Calculated properties

Calculations on an antimony-on-yttrium substitution (SbY) in cubic Y<sub>2</sub>O<sub>3</sub> (charge -3, spin 1/2, on the Y site with 6 O at a mean 2.28 Å, about C2 symmetry, nucleus: O with 3 Y at 2.12 to 2.19 Å, 3.32 Å from the atom with the most spin, mean of 2 alike) with r2SCAN on HSE06 geometries (remark: this charge is never the stable one; the sign means little, as η is near 1) yield a quadrupole coupling eQVzz/h of ¹⁷O of 1.14 MHz.
With r2SCAN on HSE06 geometries, we obtain for Ni on Al's site in α-Al2O3 [R-3c] (charge 0, spin 1/2, about C1 symmetry, nucleus: O with 3 Al at 1.88 to 2.00 Å and 1 Ni at 1.89 Å, 1.89 Å from the atom with the most spin) a quadrupole coupling eQVzz/h of ¹⁷O of -4.89 MHz and a net spin on the atom (in its Voronoi cell) of -0.040 electrons.